Computed values

1. SiSb (space group R3m): LDA density of states within about 0.2 eV of the Fermi energy 0.068 states/eV per atom, Hill shear modulus 23.77 GPa, Young's modulus (Voigt–Reuss–Hill average) 59.01 GPa, elastic stiffness coefficient c11 105.2 GPa, elastic stiffness coefficient c12 32.59 GPa, elastic stiffness coefficient c13 19.55 GPa
2. RuNi4Si5 (space group Cmmm): PBEsol density of states within about 0.2 eV of the Fermi energy 0.347 states/eV per atom
3. La2InO2 (space group I4/mmm), +0.8% biaxial strain in the (001) plane: r2SCAN (remark: doubtful: the average over energy may be far from the value at the Fermi level itself, and can even change the other way) density of states within about 0.2 eV of the Fermi energy 0.942 states/eV per atom
4. HfTaZr (space group Imma, No. 74): PBEsol density of states within about 0.2 eV of the Fermi energy 2.164 states/eV per atom, energy per atom referenced to the P3m1 structure 144.2 meV/atom
5. In2BiSb (space group P21/m, No. 11), -0.75% biaxial strain parallel to (100): HSE06 (remark: doubtful) density of states within about 0.2 eV of the Fermi energy 0.144 states/eV per atom
6. VNi2Si (space group P21/m), at 20 GPa: AM05 density of states within about 0.2 eV of the Fermi energy 0.647 states/eV per atom
7. TiTaFeCo (space group F-43m, No. 216), -3% equibiaxial strain in (001), other strain components zero: mBEEF density of states within about 0.2 eV of the Fermi energy 0.625 states/eV per atom, Fermi-surface average of v_F 3.687 10⁵ m/s, spin polarisation near the Fermi level 54.94 %, largest on-site spin moment 1.322 μ_B, strain energy 38.62 meV/atom, half-trace of the in-plane stress tensor (compression negative) -15.07 GPa
8. TiZnSn (space group P63/mmc, No. 194), at the lattice parameters of TiZnAl: HSE06 density of states within about 0.2 eV of the Fermi energy 0.750 states/eV per atom, elastic stiffness coefficient c11 91.55 GPa, elastic stiffness coefficient c12 376.8 GPa, elastic stiffness coefficient c13 141.8 GPa, elastic stiffness coefficient c33 231.5 GPa, elastic stiffness coefficient c44 81.87 GPa
9. ordered Hf0.5Zr0.25Ti0.25N (space group C2/m, No. 12), -2% axial strain in the [100] direction: PBEsol density of states within about 0.2 eV of the Fermi energy 0.357 states/eV per atom, strain energy 5.244 meV/atom, stress along the uniaxial loading direction (positive for tension) -7.185 GPa
10. Al4NSb3 (space group Cm): BLYP density of states within about 0.2 eV of the Fermi energy 0.138 states/eV per atom
11. WRuCu (space group I4mm, No. 107), +2% equibiaxial strain in (110), other strain components zero: rMS-RPBEl density of states within about 0.2 eV of the Fermi energy 0.943 states/eV per atom, Fermi-surface average of v_F 2.052 10⁵ m/s
12. Bi2AsS (space group R-3m): LDA density of states within about 0.2 eV of the Fermi energy 0.505 states/eV per atom, Fermi-surface average of v_F 8.525 10⁵ m/s
13. PdAu (space group R-3m, No. 166), +3% biaxial strain parallel to (11-20): r2SCAN+rVV10 density of states within about 0.2 eV of the Fermi energy 0.633 states/eV per atom, Fermi-surface average of v_F 5.235 10⁵ m/s
14. TiPt5P (space group P4/mmm, No. 123), +1% biaxial strain parallel to (001): OFR2 density of states within about 0.2 eV of the Fermi energy 0.623 states/eV per atom, strain energy 3.113 meV/atom, half-trace of the in-plane stress tensor (compression negative) 3.063 GPa
15. RhCu5 (space group R32): PBEsol density of states within about 0.2 eV of the Fermi energy 0.467 states/eV per atom
16. V8Pt (space group I4/mmm, No. 139): r2SCAN+rVV10 density of states within about 0.2 eV of the Fermi energy 0.997 states/eV per atom